When Y2RhBi (space group P2_1/m) is calculated with r2SCAN+rVV10, the elastic constant (C44) is 46.9 GPa, the elastic constant (C55) is 32.9 GPa, the elastic constant (C66) is 51.2 GPa, the elastic constant (C15) is -11.8 GPa, the elastic constant (C25) is 0.6 GPa and the elastic constant (C35) is 11.7 GPa.
When SrAu3In3 (space group Pmmn) is calculated with DFT-r2SCAN, the elastic constant (C44) is 17.0 GPa, the elastic constant (C55) is 18.6 GPa and the elastic constant (C66) is 36.4 GPa.